Relaxed structures from a DFT study of Ga on As's site near the interface of Al2O3 on As-terminated GaAs(001)

They can include metastable forms and reference structures, such as a clean host or a free molecule. Learned potentials proposed many of the starting structures, and made any amorphous part.

A periodic cell (Al56As55Ga49H4O78, charge +3, net moment 1 μB), relaxed in r2SCAN:
242
Lattice="11.3358 0 0 0 11.3358 0 -0.0883 -0.3394 31.3893" pbc="T T T"
As 10.154 4.029 0.172
As 3.602 3.553 0.283
H 11.276 5.162 0.349
As 1.234 6.646 0.281
As 7.53 7.387 0.318
As 0.861 0.417 0.391
As 10.31 10.041 0.572
As 4.829 10.213 0.747
As 6.538 0.628 0.943
Ga 8.525 5.447 1.513
Ga 11.27 2.478 1.7
Ga 2.735 5.325 1.703
Ga 5.353 2.723 1.757
Ga 0.061 8.097 1.813
Ga 5.876 8.25 1.874
Ga 2.745 11.069 1.921
Ga 8.552 10.953 2.079
As 7.094 4.012 2.964
As 4.266 6.793 3.036
As 1.347 3.894 3.186
As 9.866 6.749 3.172
As 4.122 1.235 3.343
As 9.901 1.192 3.292
As 1.445 9.511 3.275
As 7.133 9.574 3.472
Ga 5.684 5.37 4.472
Ga 8.399 2.629 4.575
Ga 11.253 5.295 4.578
Ga 2.901 8.094 4.613
Ga 11.317 10.983 4.623
Ga 8.553 8.1 4.749
Ga 5.591 11.068 4.681
Ga 2.618 2.54 4.773
Ga 4.327 3.965 5.873
As 7.011 1.186 6.031
As 9.842 3.939 6.049
As 1.435 6.657 5.979
As 7.052 6.714 6.026
As 4.213 9.578 6.05
As 1.318 1.028 6.112
As 9.944 9.576 6.068
Ga 5.645 8.148 7.422
Ga 11.218 2.465 7.46
Ga 8.434 5.324 7.473
Ga 0.018 8.115 7.476
Ga 2.788 10.963 7.487
Ga 8.456 11.004 7.461
Ga 5.603 2.506 7.581
Ga 2.686 5.304 7.599
As 4.198 1.052 8.904
As 9.85 1.054 8.901
As 1.315 3.833 8.915
As 7.045 3.918 8.92
As 4.231 6.721 8.852
As 9.887 6.727 8.86
As 1.395 9.527 8.892
As 7.045 9.565 8.852
Ga 2.787 2.46 10.338
Ga 8.445 2.456 10.331
Ga 5.631 5.34 10.321
Ga 11.246 5.305 10.322
Ga 2.787 8.124 10.329
Ga 8.468 8.144 10.28
Ga 11.28 10.932 10.29
Ga 5.661 10.982 10.303
As 1.365 1.001 11.685
As 4.208 3.932 11.701
As 9.813 3.907 11.737
As 1.366 6.683 11.714
As 7.075 6.732 11.725
As 9.849 9.541 11.718
As 4.239 9.567 11.688
As 7.056 1.049 11.753
Ga 11.246 2.417 13.032
Ga 5.663 2.555 13.101
Ga 11.237 8.074 13.102
Ga 5.671 8.182 13.093
Ga 2.833 10.983 13.121
Ga 2.784 5.297 13.168
Ga 8.41 5.3 13.232
Ga 8.472 10.948 13.193
As 1.333 3.764 14.43
As 1.385 9.47 14.424
As 9.893 1.069 14.543
As 4.228 1.184 14.464
As 4.267 6.797 14.501
As 9.881 6.695 14.631
As 7.002 9.559 14.615
As 7 3.88 14.677
Ga 0.178 11.051 15.809
Ga 11.203 5.023 15.906
Ga 2.817 8.173 15.925
Ga 5.614 11.148 15.902
Ga 2.775 2.498 15.976
Ga 5.448 5.291 16.027
Ga 8.416 8.115 16.044
Ga 8.507 2.449 16.072
As 1.885 6.067 17
As 9.948 9.712 17.083
As 3.686 10.196 17.156
As 1.843 0.617 17.383
As 3.656 4.341 17.438
As 7.067 0.982 17.5
As 10.116 3.567 17.491
As 7.016 6.65 17.506
H 6.046 2.094 17.755
H 1.401 6.315 18.412
Al 8.697 5.194 18.584
Al 10.046 9.854 19.462
Al 4.249 10.261 19.511
O 9.736 6.113 19.666
Al 6.388 7.399 19.728
O 10.908 8.331 19.947
O 5.066 8.728 20.012
O 8.414 10.159 20.038
O 5.332 0.29 20.081
O 8.187 4.334 20.138
O 2.239 7.492 20.222
O 2.578 10.319 20.17
Al 7.269 0.115 20.321
O 2.73 1.977 20.252
Al 1.485 0.57 20.438
O 5.477 3.245 20.406
O 5.132 6.254 20.448
Al 1.204 9.071 20.394
O 0.071 10.659 20.396
O 8.247 1.598 20.551
Al 4.446 1.791 20.576
O 0.262 1.959 20.604
O 0.356 4.631 20.604
Al 3.942 7.547 20.71
Al 7.243 3.069 20.809
O 2.845 4.682 20.795
Al 1.549 5.911 20.778
O 7.749 7.76 20.776
Al 1.536 3.268 20.928
Al 9.891 4.757 20.913
Al 9.597 7.418 20.897
Al 4.594 4.693 21.129
Al 9.985 1.661 21.284
Al 7.863 9.2 21.904
O 9.693 3.27 22.057
O 9.609 8.91 22.121
O 7.225 10.892 22.113
O 9.735 6.062 22.15
O 1.068 9.056 22.168
O 1.78 0.609 22.289
O 4.401 1.695 22.342
O 3.764 7.708 22.444
Al 10.941 10.12 22.402
O 10.148 0.398 22.49
O 1.323 6.37 22.496
O 7.01 2.903 22.584
O 4.849 4.518 22.846
O 1.487 3.44 22.873
O 4.162 10.239 22.93
Al 3.417 0.383 23.029
Al 2.071 7.908 23.024
O 6.678 8.501 23.174
Al 4.935 8.798 23.274
Al 5.449 2.612 23.437
Al 8.569 3.06 23.41
Al 1.355 1.799 23.565
Al 1.318 5.055 23.682
Al 7.514 0.219 23.75
Al 9.532 5.939 23.873
O 8.639 1.545 24.225
O 11.207 10.328 24.199
O 6.012 0.929 24.355
O 8.494 4.513 24.355
Al 10.046 0.407 24.53
O 2.748 1.133 24.5
O 8.76 7.392 24.455
O -0.031 1.801 24.599
Al 4.605 5.055 24.579
O 11.098 5.366 24.62
O 2.766 5.609 24.572
O 8.657 10.406 24.557
O 2.064 8.482 24.681
Al 6.734 7.66 24.834
O 4.976 3.323 24.95
O 4.927 8.237 24.948
O 6.282 5.929 25.02
Al 9.12 8.884 25.347
Al 0.784 9.517 25.41
Al 7.499 4.887 25.821
Al 3.491 9 25.818
Al 5.618 0.364 25.992
O 4.251 10.597 25.951
Al 2.86 0.54 26.184
O 7.576 8.506 26.275
O 10.73 8.748 26.301
Al -0.008 1.982 26.37
Al 10.822 5.133 26.432
Al 2.737 6.043 26.356
O 1.91 10.347 26.415
O 10.303 0.524 26.507
O 4.142 5.034 26.485
O 8.989 5.602 26.609
Al 4.737 3.387 26.72
O 4.469 1.519 26.841
O 1.707 1.864 26.827
O 6.997 0.058 26.925
O 1.131 5.629 26.935
O 10.635 3.476 26.95
O 6.568 3.84 26.971
O 3.171 7.681 26.98
Al 7.717 8.39 28
Al 11.118 8.688 28.113
Al 10.323 0.324 28.276
O 3.762 3.149 28.434
Al 8.836 5.634 28.385
O 7.435 6.721 28.514
Al 6.946 0.128 28.639
Al 1.752 2.37 28.561
O 9.41 8.607 28.632
Al 4.455 1.395 28.741
O 11.179 1.788 28.748
Al 6.831 3.563 28.729
O 10.553 5.512 28.662
O 1.039 7.617 28.692
O 0.188 10.35 28.681
Al 1.053 5.739 28.849
Al 2.96 7.707 28.774
Al 10.561 3.55 28.928
O 8.525 3.977 28.908
O 5.147 -0.24 28.996
O 6.252 1.927 29.005
O 8.801 0.029 29.139
O 2.667 0.897 29.084
O 1.071 3.905 29.107
O 2.907 5.894 29.08
O 7.11 9.532 29.232
O 4.843 7.79 29.316
O 5.682 4.85 29.419
O 2.941 9.433 29.386
Al 1.754 10.752 29.541
Al 3.913 4.493 29.63
Al 6.107 6.568 29.749
Al 4.754 9.552 29.739
Al 8.8 9.729 29.96
H 6.804 0.475 30.874

A periodic cell (Al56As55Ga49H4O78, charge +4), relaxed in r2SCAN:
242
Lattice="11.3358 0 0 0 11.3358 0 -0.0883 -0.3394 31.3893" pbc="T T T"
As 10.093 3.998 0.184
As 3.58 3.531 0.26
As 1.116 6.547 0.293
As 7.475 7.321 0.348
As 0.831 0.381 0.378
H 11.279 5.267 0.38
As 10.276 10.009 0.568
As 4.799 10.153 0.735
As 6.511 0.574 0.947
Ga 8.496 5.414 1.526
Ga 11.209 2.434 1.665
Ga 5.282 2.647 1.74
Ga 2.655 5.242 1.687
Ga 0.003 8.058 1.814
Ga 5.851 8.219 1.889
Ga 2.711 11.017 1.896
Ga 8.524 10.912 2.086
As 7.057 3.9 2.987
As 4.157 6.745 3.068
As 1.267 3.841 3.163
As 9.822 6.716 3.201
As 4.061 1.17 3.309
As 9.875 1.155 3.291
As 1.411 9.47 3.259
As 7.095 9.549 3.495
Ga 5.9 5.583 4.267
Ga 8.415 2.577 4.625
Ga 11.245 5.281 4.593
Ga 11.303 10.957 4.623
Ga 2.623 2.564 4.68
Ga 2.845 8.105 4.663
Ga 5.563 11.075 4.686
Ga 8.514 8.076 4.771
As 1.392 6.677 6.014
As 1.323 1.036 6.072
As 7.024 1.151 6.05
As 9.847 3.926 6.062
As 7.004 6.68 6.119
As 4.191 9.591 6.058
As 9.918 9.557 6.08
Ga 3.986 3.72 6.269
Ga 11.255 2.467 7.46
Ga 8.475 5.295 7.523
Ga 0.01 8.148 7.497
Ga 5.602 8.196 7.471
Ga 2.785 11.008 7.485
Ga 8.473 11.014 7.472
Ga 5.743 2.585 7.587
Ga 2.721 5.455 7.651
As 4.231 1.118 8.859
As 9.875 1.07 8.903
As 1.363 3.871 8.885
As 4.236 6.8 8.94
As 9.894 6.753 8.873
As 1.404 9.564 8.896
As 7.062 9.585 8.858
As 7.108 3.937 9
Ga 2.813 2.492 10.332
Ga 11.276 5.34 10.334
Ga 8.474 8.166 10.305
Ga 5.683 11.03 10.295
Ga 11.296 10.961 10.305
Ga 8.506 2.472 10.377
Ga 5.648 5.368 10.356
Ga 2.792 8.202 10.381
As 1.393 1.035 11.677
As 4.221 3.955 11.709
As 1.387 6.717 11.723
As 7.089 6.76 11.743
As 4.261 9.638 11.7
As 9.866 9.565 11.721
As 7.079 1.077 11.757
As 9.863 3.935 11.755
Ga 11.289 2.441 13.051
Ga 5.686 2.583 13.115
Ga 11.248 8.102 13.122
Ga 5.689 8.225 13.104
Ga 2.85 11.036 13.141
Ga 2.807 5.328 13.185
Ga 8.438 5.336 13.25
Ga 8.489 10.968 13.209
As 1.364 3.793 14.441
As 1.407 9.504 14.415
As 9.916 1.091 14.536
As 4.246 1.226 14.479
As 4.281 6.837 14.499
As 9.899 6.728 14.643
As 7.02 9.587 14.618
As 7.024 3.912 14.676
Ga 0.181 11.049 15.837
Ga 5.637 -0.158 15.906
Ga 11.224 5.053 15.911
Ga 2.829 8.21 15.928
Ga 2.797 2.534 16.002
Ga 5.474 5.334 16.028
Ga 8.53 2.462 16.069
Ga 8.46 8.173 16.082
As 1.902 6.106 16.995
As 9.941 9.774 17.095
As 3.703 10.227 17.149
As 1.857 0.643 17.383
As 3.681 4.388 17.443
As 7.094 1.004 17.491
As 10.14 3.584 17.479
As 7.041 6.679 17.498
H 6.066 2.114 17.747
H 1.412 6.363 18.399
Al 8.708 5.201 18.574
Al 10.046 9.851 19.453
Al 4.257 10.26 19.509
O 9.744 6.111 19.66
Al 6.394 7.397 19.727
O 10.908 8.33 19.953
O 5.07 8.725 20.005
O 5.344 0.288 20.073
O 8.195 4.325 20.118
O 8.412 10.144 20.059
O 2.736 1.974 20.241
O 2.242 7.49 20.213
O 2.582 10.316 20.155
Al 7.273 0.106 20.338
Al 1.489 0.567 20.426
O 5.481 3.242 20.396
O 5.139 6.251 20.438
Al 1.205 9.069 20.383
O 0.073 10.658 20.393
O 8.25 1.591 20.544
Al 4.452 1.787 20.567
O 0.267 1.956 20.593
O 0.361 4.627 20.591
Al 3.946 7.541 20.699
Al 7.248 3.066 20.796
O 2.849 4.681 20.783
Al 1.552 5.909 20.768
O 7.755 7.748 20.776
Al 1.542 3.265 20.913
Al 9.896 4.75 20.9
Al 9.603 7.414 20.895
Al 4.598 4.69 21.117
Al 9.99 1.655 21.272
Al 7.872 9.197 21.894
O 9.696 3.265 22.046
O 9.739 6.052 22.14
O 9.614 8.9 22.13
O 7.223 10.887 22.12
O 1.077 9.057 22.159
O 1.786 0.604 22.276
O 4.404 1.688 22.333
O 3.77 7.701 22.434
Al 10.946 10.114 22.389
O 10.15 0.394 22.483
O 1.326 6.369 22.485
O 7.013 2.9 22.572
O 4.85 4.51 22.836
O 1.493 3.435 22.858
O 4.163 10.231 22.933
Al 3.419 0.376 23.019
Al 2.076 7.907 23.011
O 6.684 8.495 23.168
Al 4.942 8.79 23.264
Al 5.45 2.61 23.424
Al 8.571 3.053 23.397
Al 1.358 1.795 23.546
Al 1.321 5.048 23.661
Al 7.513 0.214 23.752
Al 9.531 5.931 23.857
O 8.639 1.54 24.219
O 11.213 10.328 24.188
O 8.499 4.503 24.349
O 6.009 0.925 24.352
Al 10.049 0.402 24.505
O 2.745 1.125 24.492
O 8.756 7.377 24.453
O -0.03 1.802 24.578
Al 4.606 5.048 24.565
O 11.1 5.356 24.603
O 2.766 5.597 24.56
O 8.659 10.401 24.556
O 2.068 8.475 24.673
Al 6.738 7.648 24.822
O 4.977 3.318 24.94
O 4.93 8.225 24.939
O 6.28 5.918 25.016
Al 9.118 8.875 25.336
Al 0.785 9.511 25.396
Al 7.498 4.873 25.808
Al 3.496 8.984 25.803
O 4.242 10.585 25.95
Al 5.609 0.353 25.98
Al 2.85 0.527 26.171
Al -0.004 1.98 26.34
Al 2.73 6.032 26.335
O 7.577 8.492 26.272
O 10.73 8.738 26.288
Al 10.821 5.122 26.401
O 1.897 10.34 26.418
O 10.306 0.531 26.498
O 4.13 5.021 26.486
O 8.991 5.586 26.607
Al 4.734 3.376 26.705
O 4.465 1.509 26.835
O 1.701 1.853 26.824
O 6.985 0.041 26.919
O 10.644 3.47 26.943
O 1.123 5.625 26.928
O 6.567 3.829 26.965
O 3.166 7.667 26.969
Al 7.717 8.377 27.995
Al 11.117 8.681 28.093
Al 10.324 0.332 28.26
O 3.746 3.132 28.431
Al 8.838 5.616 28.379
O 7.445 6.711 28.532
Al 6.939 0.123 28.628
Al 1.749 2.362 28.556
O 9.411 8.601 28.623
Al 4.448 1.38 28.727
Al 6.831 3.545 28.718
O 10.549 5.498 28.681
O 1.033 7.61 28.69
O 0.176 10.343 28.673
O 11.173 1.787 28.768
Al 1.045 5.732 28.83
Al 2.954 7.696 28.757
Al 10.563 3.547 28.901
O 8.527 3.957 28.905
O 5.144 -0.252 29.002
O 6.244 1.914 29.004
O 8.798 0.036 29.124
O 2.66 0.884 29.084
O 1.069 3.9 29.109
O 2.895 5.891 29.097
O 7.116 9.52 29.235
O 4.846 7.773 29.297
O 5.673 4.83 29.409
O 2.94 9.417 29.379
Al 1.748 10.735 29.515
Al 3.902 4.483 29.609
Al 6.096 6.544 29.734
Al 4.757 9.53 29.719
Al 8.812 9.743 29.925
H 6.785 0.421 30.881

A periodic cell (Al56As55Ga49H4O78, charge -2), relaxed in r2SCAN:
242
Lattice="11.3358 0 0 0 11.3358 0 -0.0883 -0.3394 31.3893" pbc="T T T"
As 1.1 6.509 0.244
As 3.653 3.509 0.252
As 7.56 7.318 0.278
As 0.879 0.403 0.371
H 0.027 5.463 0.485
As 10.333 10.018 0.542
As 4.872 10.159 0.712
As 6.575 0.594 0.897
Ga 8.581 5.259 1.383
Ga 11.149 2.54 1.607
Ga 2.691 5.258 1.692
Ga 5.392 2.674 1.787
Ga 0.039 8.062 1.81
Ga 5.888 8.178 1.853
Ga 2.773 11.02 1.884
Ga 8.575 10.934 2.08
As 7.09 3.998 2.987
As 4.248 6.739 3.006
As 1.305 3.82 3.134
As 9.837 6.671 3.108
As 1.446 9.483 3.239
As 4.108 1.166 3.289
As 9.944 1.161 3.28
As 7.143 9.521 3.439
Ga 5.582 5.265 4.522
Ga 8.405 2.565 4.576
Ga 11.285 5.293 4.554
Ga 2.869 8.05 4.607
Ga 0.004 10.968 4.642
Ga 2.754 2.615 4.743
Ga 8.547 8.033 4.733
Ga 5.614 11.043 4.662
As 7.074 1.097 6.047
As 9.859 3.921 6.03
Ga 4.244 3.961 6.008
As 1.384 6.689 6.016
As 7.022 6.669 6.02
As 9.939 9.543 6.048
As 4.218 9.55 6.034
As 1.378 1.049 6.053
Ga 11.29 2.475 7.447
Ga 5.586 2.559 7.369
Ga 2.866 5.281 7.406
Ga 0.013 8.127 7.431
Ga 5.647 8.128 7.445
Ga 8.492 10.979 7.42
Ga 8.432 5.297 7.474
Ga 2.81 10.986 7.473
As 4.264 1.074 8.863
As 9.878 1.063 8.885
As 1.374 3.911 8.865
As 7.045 3.863 8.898
As 9.894 6.73 8.853
As 4.197 6.765 8.895
As 1.4 9.537 8.884
As 7.063 9.568 8.859
Ga 2.805 2.476 10.252
Ga 8.468 2.491 10.308
Ga 5.644 5.34 10.259
Ga 11.281 5.291 10.276
Ga 8.48 8.141 10.27
Ga 2.823 8.164 10.328
Ga 11.299 10.948 10.272
Ga 5.652 11.002 10.282
As 1.393 1.03 11.673
As 7.082 1.058 11.748
As 4.225 3.93 11.685
As 9.84 3.937 11.74
As 1.376 6.7 11.708
As 7.077 6.724 11.728
As 4.239 9.607 11.723
As 9.864 9.55 11.728
Ga 11.258 2.438 13.012
Ga 5.68 2.559 13.089
Ga 2.795 5.298 13.141
Ga 11.257 8.075 13.102
Ga 5.679 8.199 13.08
Ga 2.83 11.01 13.143
Ga 8.438 5.322 13.24
Ga 8.485 10.972 13.2
As 1.358 3.76 14.447
As 9.946 1.083 14.547
As 4.257 1.191 14.5
As 4.279 6.795 14.508
As 1.373 9.49 14.465
As 7.031 9.533 14.621
As 7.022 3.879 14.694
As 9.901 6.72 14.674
Ga 11.223 5.028 15.91
Ga 2.818 8.166 15.918
Ga 0.105 10.972 15.905
Ga 5.654 11.121 15.91
Ga 2.796 2.494 16.002
Ga 5.472 5.295 16.03
Ga 8.53 2.427 16.083
Ga 8.532 8.219 16.118
As 1.911 6.053 17.036
As 9.579 10.134 17.155
As 3.693 10.189 17.166
As 1.844 0.605 17.413
As 10.113 3.59 17.517
As 3.693 4.336 17.465
As 7.042 6.687 17.514
As 7.042 1.003 17.562
H 5.944 2.085 17.756
H 1.413 6.266 18.457
Al 8.695 5.218 18.597
Al 10.045 9.839 19.416
Al 4.243 10.265 19.505
O 9.738 6.119 19.701
Al 6.403 7.397 19.727
O 10.909 8.329 19.974
O 5.076 8.74 20.032
O 5.303 0.294 20.099
O 8.418 10.137 20.13
O 8.18 4.353 20.171
O 2.243 7.503 20.244
O 2.58 10.315 20.194
Al 7.275 0.138 20.257
O 2.726 1.999 20.274
Al 1.478 0.578 20.398
O 5.478 3.252 20.427
Al 1.198 9.08 20.404
O 0.065 10.656 20.419
O 5.132 6.263 20.46
O 8.26 1.612 20.564
Al 4.441 1.8 20.577
O 0.258 1.97 20.607
O 0.354 4.635 20.632
Al 3.949 7.56 20.715
Al 7.244 3.074 20.821
O 2.842 4.689 20.817
Al 1.547 5.918 20.78
O 7.751 7.751 20.801
Al 9.887 4.765 20.932
Al 9.598 7.426 20.931
Al 1.532 3.273 20.951
Al 4.593 4.703 21.136
Al 9.986 1.668 21.287
Al 7.877 9.255 21.858
O 9.698 3.275 22.075
O 7.207 10.936 22.112
O 9.742 6.061 22.185
O 9.611 8.913 22.157
O 1.069 9.06 22.179
O 1.765 0.629 22.285
O 4.398 1.706 22.349
O 3.769 7.722 22.449
Al 10.94 10.136 22.392
O 10.146 0.414 22.5
O 1.326 6.371 22.506
O 7.011 2.908 22.598
O 1.477 3.448 22.897
O 4.855 4.543 22.851
O 4.147 10.253 22.941
Al 3.398 0.396 23.017
Al 2.073 7.911 23.025
O 6.683 8.538 23.163
Al 4.941 8.82 23.27
Al 8.572 3.068 23.425
Al 5.45 2.603 23.453
Al 1.341 1.802 23.586
Al 7.518 0.232 23.746
Al 1.307 5.067 23.711
Al 9.539 5.942 23.913
O 8.64 1.554 24.238
O 11.213 10.342 24.194
O 6.019 0.947 24.368
O 8.488 4.518 24.367
O 8.75 7.404 24.45
O 2.747 1.132 24.497
Al 10.051 0.417 24.555
O -0.033 1.805 24.631
Al 4.603 5.066 24.587
O 2.763 5.617 24.584
O 8.66 10.42 24.554
O 11.102 5.385 24.658
O 2.06 8.487 24.676
Al 6.742 7.675 24.815
O 4.936 3.324 24.944
O 4.928 8.249 24.937
O 6.288 5.942 25.013
Al 9.118 8.896 25.34
Al 0.782 9.525 25.407
Al 7.5 4.903 25.842
Al 3.487 9.017 25.814
O 4.265 10.604 25.946
Al 5.624 0.378 26.009
Al 2.869 0.56 26.193
O 7.566 8.537 26.252
O 10.729 8.75 26.288
Al -0.022 1.984 26.429
Al 2.741 6.038 26.385
O 1.928 10.354 26.387
O 10.3 0.5 26.499
O 4.163 5.053 26.477
Al 10.826 5.139 26.514
O 8.985 5.647 26.593
Al 4.728 3.394 26.727
O 4.467 1.526 26.836
O 1.722 1.892 26.803
O 7.007 0.077 26.933
O 10.596 3.477 26.947
O 6.554 3.833 26.948
O 1.153 5.611 26.96
O 3.174 7.69 26.962
Al 7.7 8.41 27.98
Al 11.11 8.678 28.119
Al 10.328 0.295 28.277
O 3.747 3.166 28.41
Al 8.83 5.685 28.379
O 7.398 6.742 28.452
Al 1.751 2.377 28.555
O 10.555 5.54 28.612
O 9.394 8.594 28.609
O 0.204 10.334 28.648
Al 6.947 0.141 28.656
O 11.212 1.768 28.661
Al 6.816 3.583 28.732
O 1.05 7.626 28.673
Al 4.447 1.409 28.764
O 8.481 4.047 28.847
Al 2.972 7.714 28.76
Al 1.051 5.748 28.928
O 5.142 -0.23 28.973
O 2.664 0.888 29.04
O 6.238 1.944 28.981
O 8.805 -0.009 29.113
Al 10.537 3.529 29.062
O 1.054 3.897 29.125
O 2.92 5.9 29.063
O 7.09 9.537 29.206
O 4.843 7.793 29.269
O 5.662 4.867 29.375
O 2.954 9.436 29.355
Al 3.91 4.492 29.646
Al 1.756 10.746 29.566
Al 6.107 6.577 29.734
Al 4.775 9.553 29.729
Al 8.775 9.701 29.986
H 6.893 0.41 30.829
As 9.524 3.11 31.384

A periodic cell (Al56As55Ga49H4O78, charge -1, net moment 1 μB), relaxed in r2SCAN:
242
Lattice="11.3358 0 0 0 11.3358 0 -0.0883 -0.3394 31.3893" pbc="T T T"
As 1.102 6.518 0.248
As 3.647 3.52 0.257
As 7.557 7.331 0.288
As 0.872 0.401 0.377
H 0.03 5.471 0.494
As 10.323 10.021 0.551
As 4.862 10.168 0.721
As 6.567 0.601 0.909
Ga 8.585 5.275 1.374
Ga 11.133 2.527 1.593
Ga 2.692 5.266 1.685
Ga 5.385 2.684 1.778
Ga 0.038 8.066 1.807
Ga 5.892 8.194 1.857
Ga 2.763 11.027 1.889
Ga 8.568 10.941 2.08
As 7.096 4.003 2.976
As 4.254 6.746 3.003
As 1.285 3.823 3.109
As 9.837 6.68 3.114
As 1.443 9.48 3.246
As 4.098 1.182 3.294
As 9.933 1.163 3.288
As 7.138 9.539 3.452
Ga 5.613 5.287 4.496
Ga 11.277 5.282 4.543
Ga 8.399 2.58 4.57
Ga 2.887 8.054 4.599
Ga -0.004 10.964 4.636
Ga 2.693 2.614 4.718
Ga 8.548 8.042 4.728
Ga 5.597 11.058 4.663
Ga 4.239 3.953 5.936
As 7.025 1.151 6.048
As 9.857 3.921 6.031
As 1.43 6.643 5.998
As 7.03 6.675 6.017
As 4.218 9.554 6.036
As 1.365 1.042 6.054
As 9.941 9.539 6.054
Ga 11.272 2.46 7.44
Ga 0.035 8.105 7.442
Ga 5.652 8.132 7.433
Ga 8.471 10.994 7.43
Ga 5.572 2.602 7.482
Ga 2.838 5.252 7.516
Ga 8.442 5.306 7.467
Ga 2.806 10.984 7.467
As 4.243 1.069 8.878
As 9.874 1.056 8.889
As 1.353 3.867 8.892
As 7.068 3.892 8.926
As 9.901 6.727 8.854
As 4.225 6.753 8.895
As 1.407 9.532 8.881
As 7.06 9.565 8.858
Ga 2.802 2.459 10.295
Ga 8.473 2.476 10.326
Ga 5.657 5.345 10.299
Ga 11.276 5.297 10.294
Ga 8.486 8.143 10.276
Ga 2.816 8.151 10.331
Ga 11.297 10.935 10.278
Ga 5.66 10.999 10.291
As 1.384 1.012 11.686
As 4.227 3.928 11.696
As 9.841 3.931 11.744
As 1.38 6.693 11.714
As 7.089 6.732 11.74
As 9.867 9.546 11.732
As 4.241 9.596 11.713
As 7.082 1.053 11.755
Ga 11.257 2.432 13.024
Ga 5.681 2.555 13.101
Ga 11.258 8.071 13.112
Ga 5.684 8.202 13.089
Ga 2.83 10.994 13.15
Ga 2.799 5.295 13.157
Ga 8.488 10.966 13.211
Ga 8.443 5.32 13.253
As 1.359 3.756 14.447
As 4.257 1.182 14.495
As 4.284 6.795 14.509
As 1.375 9.48 14.47
As 9.947 1.078 14.551
As 7.034 9.532 14.626
As 7.026 3.878 14.694
As 9.904 6.718 14.679
Ga 11.226 5.024 15.914
Ga 2.824 8.163 15.926
Ga 0.108 10.965 15.91
Ga 5.656 11.122 15.913
Ga 2.798 2.487 16.001
Ga 5.478 5.296 16.034
Ga 8.53 2.423 16.088
Ga 8.535 8.216 16.128
As 1.915 6.05 17.029
As 9.577 10.136 17.156
As 3.697 10.187 17.165
As 1.848 0.602 17.407
As 10.117 3.585 17.515
As 3.696 4.332 17.458
As 7.043 6.684 17.513
As 7.038 1.01 17.557
H 5.94 2.095 17.738
H 1.422 6.274 18.447
Al 8.697 5.213 18.597
Al 10.042 9.84 19.42
Al 4.242 10.263 19.51
O 9.739 6.116 19.698
Al 6.4 7.395 19.73
O 10.907 8.329 19.97
O 5.073 8.736 20.03
O 5.306 0.292 20.098
O 8.412 10.136 20.128
O 8.182 4.348 20.165
O 2.241 7.499 20.241
O 2.577 10.314 20.189
Al 7.271 0.134 20.275
O 2.725 1.993 20.27
Al 1.477 0.575 20.409
O 5.478 3.25 20.424
Al 1.195 9.078 20.403
O 0.064 10.656 20.418
O 5.13 6.26 20.457
O 8.258 1.609 20.563
Al 4.441 1.798 20.577
O 0.257 1.967 20.608
O 0.355 4.634 20.628
Al 3.946 7.556 20.714
Al 7.243 3.072 20.819
O 2.842 4.687 20.814
Al 1.547 5.916 20.784
O 7.751 7.748 20.799
Al 1.532 3.271 20.948
Al 9.888 4.762 20.931
Al 9.598 7.424 20.928
Al 4.593 4.701 21.136
Al 9.985 1.666 21.288
Al 7.876 9.248 21.861
O 9.696 3.274 22.073
O 7.206 10.931 22.116
O 9.742 6.06 22.181
O 9.61 8.91 22.155
O 1.068 9.059 22.178
O 1.767 0.626 22.287
O 4.397 1.705 22.348
O 3.767 7.72 22.449
Al 10.938 10.132 22.394
O 10.145 0.411 22.501
O 1.325 6.371 22.508
O 7.009 2.909 22.596
O 1.478 3.447 22.895
O 4.853 4.539 22.851
O 4.149 10.252 22.94
Al 3.401 0.395 23.021
Al 2.073 7.912 23.027
O 6.682 8.533 23.163
Al 4.941 8.817 23.269
Al 8.57 3.067 23.424
Al 5.448 2.607 23.451
Al 1.342 1.802 23.583
Al 7.515 0.232 23.749
Al 1.308 5.065 23.709
Al 9.538 5.941 23.909
O 8.638 1.554 24.237
O 11.209 10.339 24.196
O 6.015 0.946 24.368
O 8.489 4.517 24.366
Al 10.048 0.416 24.55
O 2.746 1.134 24.499
O 8.751 7.403 24.451
O -0.034 1.805 24.626
Al 4.603 5.066 24.587
O 2.763 5.617 24.584
O 8.657 10.42 24.557
O 11.102 5.381 24.656
O 2.062 8.489 24.679
Al 6.743 7.673 24.816
O 4.94 3.326 24.946
O 4.929 8.248 24.938
O 6.287 5.941 25.014
Al 9.119 8.895 25.34
Al 0.782 9.526 25.409
Al 7.499 4.901 25.839
Al 3.49 9.013 25.813
O 4.26 10.603 25.95
Al 5.619 0.376 26.007
Al 2.863 0.558 26.193
O 7.568 8.534 26.255
O 10.728 8.75 26.292
Al -0.022 1.987 26.417
Al 2.74 6.04 26.381
O 1.92 10.357 26.396
O 10.299 0.507 26.502
O 4.16 5.053 26.48
Al 10.825 5.138 26.504
O 8.987 5.643 26.594
Al 4.729 3.394 26.726
O 4.464 1.525 26.838
O 1.716 1.889 26.81
O 7.001 0.073 26.933
O 10.602 3.477 26.955
O 6.554 3.836 26.952
O 1.15 5.615 26.96
O 3.174 7.69 26.966
Al 7.7 8.414 27.982
Al 11.111 8.682 28.117
Al 10.326 0.303 28.278
O 3.754 3.166 28.415
Al 8.831 5.683 28.376
O 7.405 6.745 28.464
Al 1.739 2.374 28.56
O 10.554 5.538 28.623
O 9.396 8.6 28.614
Al 6.945 0.146 28.653
O 11.208 1.771 28.683
Al 6.817 3.584 28.732
O 1.048 7.628 28.677
O 0.198 10.338 28.657
Al 4.446 1.41 28.757
Al 2.969 7.716 28.762
O 8.483 4.046 28.85
Al 1.051 5.748 28.915
O 5.142 -0.227 28.982
O 6.24 1.943 28.985
O 8.803 0 29.118
O 2.662 0.894 29.053
Al 10.536 3.536 29.053
O 1.055 3.901 29.131
O 2.917 5.903 29.069
O 7.091 9.538 29.215
O 4.843 7.795 29.281
O 5.666 4.87 29.386
O 2.951 9.438 29.363
Al 3.911 4.496 29.64
Al 1.753 10.749 29.561
Al 6.109 6.58 29.736
Al 4.772 9.556 29.731
Al 8.78 9.71 29.979
H 6.872 0.429 30.843
As 9.515 3.121 31.386
